| Formula | Symmetry | Case | Method | Remark | Result |
|---|---|---|---|---|---|
| ScGeTe3 | P-31m, no. 162 | on the lattice of ScSiTe3 | r2SCAN+D3(BJ) | - | min. optical phonon freq. at Γ (imag. as negative) 58.30 cm⁻¹ |
| Pb5SSe3Te | I4mm | -0.75% uniaxial strain along [001] | LDA | - | elastic strain energy 0.584 meV per atom; stress along the uniaxial loading direction (positive for tension) -0.901 GPa |
| PbSi4C5 | I-4m2, no. 119 | - | mBJ | doubtful | harmonic average of the effective mass of holes over crystal directions 0.813 mₑ |
| Ti2Rh4SiGe | Cmmm, no. 65 | - | PBEsol | - | min. optical phonon freq. at Γ (imag. as negative) 18.51 cm⁻¹ |
| Mg5Se3Te2 | R3m, no. 160 | - | r2SCAN | - | min. optical phonon freq. at Γ (imag. as negative) 29.57 cm⁻¹ |
| W6Al2GaC3 | Cm, no. 8 | - | PBEsol | - | enthalpy of formation 0.00 eV/atom |
| TlGaSSe | P63mc | - | PET-MAD-S 1.6+D3(BJ) (machine-learned potential) | - | bulk modulus 30 GPa |
| TiNbMoP3 | R3, no. 146 | - | HSE06 | - | DOS near EF (about ±0.2 eV) 0.119 states/eV per atom |
| AuSi2P3 | Imm2, no. 44 | - | PBEsol | without LO-TO splitting | highest-frequency Γ mode without LO–TO splitting 514 cm⁻¹ |
| Ti8Fe2ZnCd | I4/mmm | +1.5% uniaxial strain along [001], other dimensions held | r2SCAN | - | min. optical phonon freq. at Γ (imag. as negative) 104.0 cm⁻¹ |
| BaAgPSe3 | P2_1/m, no. 11 | - | SevenNet-l3i5 (machine-learned potential) | - | enthalpy of formation -0.66 eV/atom |
| Mo3S4SeTe | Cm | at 4 GPa | r2SCAN+D3(BJ) | - | cell volume per atom 18.3 A^3/atom |